1. tetragonal Al4Ru5Mn (P4/mmm), neutral Mn antisite on the Al site (Mn_Al) (site 2 of 2), pure-element reservoirs, 40-atom supercell: PET-OMat-S (machine-learned potential) defect formation energy 0.87 eV